crystal; space group; system; theory; remark; p-orbital spin population in the atom's PAW sphere [electrons]
α-quartz SiO2; P3221; C–S defect pair (C_Si–S_O), charge +1, spin 1/2, about C1 symmetry, nucleus: O with 2 Si at 1.61 Å, 2.88 Å from the atom with the most spin; HSE06; -; 0.024
monoclinic ZrO2; P21/c; Au on Zr's site, charge 0, spin 1/2, about C1 symmetry, nucleus: O with 2 Zr at 2.08 to 2.12 Å and 1 O at 2.38 Å, with the most spin; HSE06; this charge is never the stable one; 0.649
ordered Hf0.5Zr0.5O2; Pc; Ga–N defect pair (Ga_Hf–N_O), polar orthorhombic phase, Hf and Zr in alternate (001) planes, charge +3, spin 1/2, on the O site with 1 Hf and 2 Zr at a mean 2.11 Å, about C1 symmetry, nucleus: O with 1 N at 1.35 Å, 1 Hf at 2.16 Å and 1 Zr at 2.36 Å, 1.35 Å from the atom with the most spin; HSE06; -; 0.082
monoclinic Ga2O3; -; Li–Ti defect pair (Li_Ga–Ti_Ga), charge +1, spin 1, on the Ga site with 4 O at a mean 1.84 Å and the Ga site with 6 O at a mean 2.00 Å, about C1 symmetry, nucleus: O with 3 Ga at 1.85 to 2.01 Å, 3.93 Å from the atom with the most spin; HSE06; -; 0.146